{"formula": "NiPt₂Cu", "sg": "Pmmm", "xc": "SevenNet-0 (machine-learned potential)", "bulk elastic modulus [GPa]": 199}
{"formula": "Mg₂Sb₂SeS₃I₂", "sg": "Cm", "xc": "DFT-PBEsol", "bulk elastic modulus [GPa]": 39}
{"formula": "AlMo₅", "sg": "Cmmm", "xc": "SevenNet-l3i5 (machine-learned potential)", "bulk elastic modulus [GPa]": 241}
{"formula": "NaPt₂S₃", "sg": "R3̄m", "xc": "PET-OMAD-S+D3(BJ) (machine-learned potential)", "bulk elastic modulus [GPa]": 51}
{"formula": "Hf5InPt4", "sg": "C2/m", "xc": "MACE-MPA-0 (machine-learned potential)", "bulk elastic modulus [GPa]": 114}
{"formula": "Zr2AuC", "sg": "R-3m", "xc": "DFT-PBEsol", "bulk elastic modulus [GPa]": 160}
{"formula": "Hf₃Au₆Zn₂Ga", "sg": "Immm", "xc": "DFT-PBEsol", "bulk elastic modulus [GPa]": 156}
{"formula": "BaSb", "sg": "P6̄m2", "xc": "DFT-PBEsol", "bulk elastic modulus [GPa]": 31}